Simulation summary

According to r²SCAN + T-matrix and Boltzmann transport, an Au_i center in 4H-carborundum (4H polytype, +1 charge state, defect concentration 1×10²⁰ cm⁻³, free-carrier scattering neglected, directionally averaged) (remark: this method missed its lab check on dopants that give free carriers; the defect's scattering is probably a little low; rough, as a distortion around the defect is nearly unstable; its structure depends on the supercell's size) has a lattice thermal conductivity κL at 300 K with the defect modeled as a massless force-constant perturbation of 134 W/mK.
According to PBEsol (partly with r²SCAN force constants) + T-matrix and Boltzmann transport, a Co_In center in bixbyite diindium trioxide (S6-symmetric In site, q = +1, 1 unpaired electron(s), no free-carrier scattering, 1×10²⁰ cm⁻³) (remark: the same calculation in r2SCAN missed its lab check on dopants that give free carriers; the defect's scattering is probably a little low; leaves out scattering by the defect's spin or reorientation; the change in the bonds probably reaches beyond the atoms calculated; sensitive to a small gap between the defect's levels) has a lattice thermal conductivity κL at 300 K including only the force-constant perturbation of the defect of 12.1 W/mK.
According to r²SCAN + T-matrix and Boltzmann transport, a Mn_Ga center in beta-gallium sesquioxide (octahedral Ga site, charge state +1, 3 unpaired electrons, no free-carrier scattering, 1×10²⁰ cm⁻³, direction-averaged) (remark: this method missed its lab check on dopants that give free carriers; the defect's scattering is probably a little low; leaves out scattering by the defect's spin or reorientation) has a lattice thermal conductivity κL at 300 K including only the force-constant perturbation of the defect of 17.9 W/mK.